DFT results

Q: What does r2SCAN+D4 give for montroydite (mercury(II) oxide)?
A: The E_form is -0.43 eV atom⁻¹.
As measured, it has a formation enthalpy of -21.62 kcal/mol (yellow form).

Task: estimate the r2SCAN+rVV10 result for hexagonal CaAg2Al3 (P6/mmm).
Answer: E_form -0.29 eV atom⁻¹

Task: estimate the r2SCAN+rVV10 result for cubic SrPdH6 (F-43m).
Answer: E_form -0.28 eV atom⁻¹

Task: estimate the HSE06+D3 result for hexagonal tungsten disilicide (P6_3/mmc).
Answer: E_form -0.01 eV atom⁻¹
In experiments on WSi2 (C11 tetragonal, I4/mmm), the formation enthalpy is -22 kcal/mol.